Simulation summary

We ran r2SCAN meta-GGA on YNiGa₂ (No. 65) and found that its ε1 at 633 nm is -4.9 and its dielectric loss factor ε″ at 633 nm wavelength is 13. We ran r²SCAN+U on LiPbCeBr₆ (No. 163) and found that its number of electrons in occupied 4p states per Br atom is 5.4 and its bromine 4p band centre (filled states only, valence band top at zero) is -2.28 eV. When Rb₃NaCe₂S₆ (No. 12) is calculated with r²SCAN+rVV10, the mean Rb Bader volume is 27.8 Å³, the mean Na Bader volume is 9.7 Å³, the mean Ce Bader volume is 18.7 Å³ and the mean S Bader volume is 34.4 Å³. When Ba₈AgBi₅ (No. 82) is calculated with r²SCAN+rVV10, the number of electrons in occupied 6p states per Bi atom is 4.9 and the bismuth 6p band centre (filled states only, valence band top at zero) is -0.86 eV. When Sc₅MgCu₄ (No. 123) is calculated with r2SCAN meta-GGA, the ε1 at 633 nm is -4.3 and the dielectric loss factor ε″ at 633 nm wavelength is 9.9. We ran r²SCAN+U on CuMnCrO₄ (No. 74) and found that its elastic modulus c44 is 85.1 GPa, its elastic modulus c55 is 83.4 GPa and its elastic modulus c66 is 46.7 GPa. We ran HSE06 hybrid DFT on BaY₂PtO₅ (No. 127) and found that its calculated direct band gap is 4.09 eV, its calculated Eg (with SOC) is 3.83 eV and its calculated Eg^dir (with SOC) is 3.92 eV. When La5In4Sn (P4/mmm) is calculated with r2SCAN meta-GGA, the L* value is 82, the CIELAB red-green coordinate a* is -2, the CIELAB b* (+ yellow, − blue) is 2 and the chroma C* is 3. When Rb₂CuCrSe₄ (No. 70) is calculated with r²SCAN+rVV10, the magnetic moment at the Cu site is -0.13 Bohr magnetons, the magnetic moment at the Cr site is 1.54 Bohr magnetons and the magnetic moment at the Se site is -0.08 Bohr magnetons. We ran HSE06 hybrid DFT on MgCdSi2As4 (I-4) and found that its calculated direct band gap is 1.90 eV and its calculated Eg (with SOC) is 1.83 eV. When Fr₃Sb (No. 194) is calculated with r²SCAN+rVV10, the ε1 at 633 nm is 7.2 and the dielectric loss factor ε″ at 633 nm wavelength is 5.3. We ran r²SCAN+U on K₄LaNp₃O₁₂ (No. 12) and found that its number of electrons in occupied 6d states per Np atom is 1.6, its neptunium 6d band centre (filled states only, valence band top at zero) is -3.78 eV, its number of electrons in occupied 5f states per Np atom is 3.6, its neptunium 5f band centre (filled states only, valence band top at zero) is -1.99 eV, its number of electrons in occupied 2p states per O atom is 4.6 and its oxygen 2p band centre (filled states only, valence band top at zero) is -2.78 eV. When Mo₂TeSe₃ (No. 6) is calculated with r²SCAN+rVV10, the imaginary dielectric function ε2 (interband only) at 0.5 eV is 14, the imaginary dielectric function ε2 (interband only) at 0.75 eV is 16, the imaginary dielectric function ε2 (interband only) at 1 eV is 14, the imaginary dielectric function ε2 (interband only) at 1.25 eV is 11, the imaginary dielectric function ε2 (interband only) at 1.5 eV is 11 and the imaginary dielectric function ε2 (interband only) at 2 eV is 7.6. When SrCa4S5 (C2/m) is calculated with HSE06 hybrid DFT, the calculated direct band gap is 3.97 eV and the calculated Eg (with SOC) is 3.38 eV. When Ba₂Pd₄AgGe₃ (No. 115) is calculated with r2SCAN meta-GGA, the number of electrons in occupied 4s states per Ge atom is 1.6, the barycentre of the filled part of the Ge 4s band referenced to the Fermi energy is -8.52 eV, the number of electrons in occupied 4p states per Ge atom is 3.1 and the barycentre of the filled part of the Ge 4p band referenced to the Fermi energy is -2.78 eV. When Mg₂ZrRh₃ (No. 164) is calculated with r2SCAN meta-GGA, the E_form is -0.76 eV per atom. When LaMgPdCu (No. 160) is calculated with r2SCAN meta-GGA, the E_form is -0.46 eV per atom. When LiAm(CO3)2 (C2/c) is calculated with r²SCAN shifted to the HSE06 gap, the refractive index n in the crystallographic c direction at λ = 589 nm is 1.65, the nb(589 nm) is 1.80 and the refractive index at 589 nm normal to the bc plane is 1.83. We ran r²SCAN+rVV10 on C₁₀H₆O₄N₄ (No. 69) and found that its Bader partial charge averaged over C sites is 0.61 e, its Bader partial charge averaged over H sites is 0.41 e, its Bader partial charge averaged over O sites is -1.24 e and its Bader partial charge averaged over N sites is -0.91 e. We ran r2SCAN meta-GGA on Ba₂Au₃Ga₄Sn (No. 115) and found that its principal component of the electric field gradient at the barium site is 3.91 ×10²¹ V/m², its η of the EFG at Ba is 0.91, its Ba NQCC (absolute value) is 22.3 MHz, its Ba NQR frequency ν_NQR (highest line) is 12.6 MHz, its principal component of the electric field gradient at the tin site is -17.8 ×10²¹ V/m² and its η of the EFG at Sn is 0.00. When double perovskite La₂CoFeO₆ (No. 148) is calculated with r²SCAN+U, the rigidity modulus is 82.4 GPa, the Young's modulus (Y) is 214 GPa, the lateral contraction ratio ν is 0.30, the crystal density is 7.01 g/cm³, the bulk modulus (K) is 179 GPa and the universal anisotropic index is 0.23. We ran r²SCAN+rVV10 on Ba₂GaBi₅ (No. 107) and found that its mean Ba Bader volume is 29.2 Å³, its mean Ga Bader volume is 29.0 Å³ and its mean Bi Bader volume is 38.6 Å³. We ran r²SCAN+U on V2MoO6 (P42/mnm) and found that its number of electrons in occupied 3d states per V atom is 2.9, its barycentre of the filled part of the V 3d band referenced to the Fermi energy is -3.48 eV, its number of electrons in occupied 4d states per Mo atom is 3.5, its barycentre of the filled part of the Mo 4d band referenced to the Fermi energy is -4.76 eV, its number of electrons in occupied 2p states per O atom is 4.9 and its barycentre of the filled part of the O 2p band referenced to the Fermi energy is -4.51 eV. When SrZnCr(PO4)2 (P-1) is calculated with r²SCAN+U, the CBM effective mass is 0.81 m_e. When BaIrIn₂ (No. 63) is calculated with r2SCAN meta-GGA, the unscreened Drude plasma energy is 3.65 eV, the lowest principal unscreened plasma frequency is 2.56 eV, the ħω of the lowest plasmon is 10.97 eV, the plasmonic figure of merit −ε′/ε″ at 633 nm is 0.24, the solar absorptance at zero transmittance is 44 % and the luminous transmittance T_lum for a 10 nm thin film is 34 %. We ran r2SCAN meta-GGA on Fe₃PdP₄ (No. 6) and found that its magnetic moment at the Pd site is -0.04 Bohr magnetons. When ZnNiSnO4 (Imma) is calculated with r²SCAN+U, the CBM effective mass is 0.28 m_e. When Pb₂Bi₂Te₅ (No. 164) is calculated with r²SCAN+rVV10, the imaginary dielectric function ε2 (interband only) at 3 eV is 16 and the imaginary dielectric function ε2 (interband only) at 5 eV is 4.5. We ran HSE06 hybrid DFT on Cs2Mo7O22 (C2/c) and found that its calculated electronic band gap is 4.15 eV. When MgTeO₄ (No. 13) is calculated with r2SCAN meta-GGA, the elastic modulus c11 is 219 GPa, the elastic modulus c12 is 96.5 GPa, the elastic modulus c13 is 95.9 GPa, the elastic modulus c22 is 235 GPa, the elastic modulus c23 is 76.5 GPa and the elastic modulus c33 is 311 GPa. When LuHS (No. 187) is calculated with r²SCAN shifted to the HSE06 gap, the n(0) is 2.66, the optical dielectric constant is 7.07, the refractive index at a wavelength of 589 nm is 2.81, the long-wavelength birefringence is 0.020, the birefringence Δn at 589 nm is 0.049 and the energy at which direct absorption first reaches 1 per micrometre is 2.99 eV. We ran r2SCAN meta-GGA on MgTi (No. 129) and found that its reflectivity at 450 nm is 65 %, its reflectivity at 550 nm is 68 %, its reflectivity at 633 nm is 62 % and its reflectivity at 650 nm is 61 %.